- adsorbate-free Si(100) with tilted dimers in a p(2×2) arrangement, band of the skeletal bend at CH2 bonded to C and N (one mode per cell) at the reacting site after the step Hf(NEtMe)4 → Hf(NEtMe)3* + NEtMe*, A_cell = 1.2 nm²: rev-vdW-DF2 (remark: not checked against measurements; the product may have lower forms) IR intensity per cell with the field normal to the surface 0.3 km/mol
- α-cristobalite SiO2(101) with 4.9 single silanols per nm², band of the skeletal bend at N bonded to two C and Hf (mixed with the Hf-N stretch of N bonded to two C and Hf; rock of CH3 bonded to N; one mode per cell) at the reacting site after the step O-H* + HfCp(NMe2)3 → O-Hf(C5H5)(NMe2)2* + HNMe2, 1.6 nm² cell: rev-vdW-DF2 (remark: not checked against measurements; the product may have lower forms) IR intensity per cell with the field normal to the surface 0.2 km/mol